DFT results

At the r2SCAN+rVV10 level, the reaction In-O + H2 → In-H + H-O of one molecule with one In-O bond in In2O3 in non-crystalline form (at a typical 2.23 Å In–O bond (attacked In with CN = 6 to O, leaving O bound to 4 In, angles 101°, 103° and 114° to the bond), final state) (remark: a learned potential made the glass; other bonds change too; reducing the cations instead may be far more favourable) shows a r(In_attacked–O_leaving) of 3.50 angstrom, a separation between the In under attack and the incoming molecule's attacking H of 1.80 angstrom, a distance between the attacking H of the molecule and the transferred H of 1.21 angstrom and a distance between the leaving O and the transferred H of 1.01 angstrom.
At the r2SCAN+rVV10 level, the reaction In-O + H2S → In-SH + H-O of one molecule with one In-O bond in InGaZnO4 in non-crystalline form (at one 2.23 Å bond picked for a low transition state, with the attacked In bonded to 6 O, and the leaving O to 1 Ga, 2 Zn and 1 In at angles of 95°, 123° and 126° to the bond, in the product) (remark: a learned potential made the glass; other bonds change too; the molecule falls apart with no barrier) shows a r(In_attacked–O_leaving) of 3.78 angstrom, a distance from the molecule-derived S to the attacked In site of 2.52 angstrom, a S(molecule)–H(transferred) distance of 2.84 angstrom and a distance between the leaving O and the transferred H of 0.98 angstrom.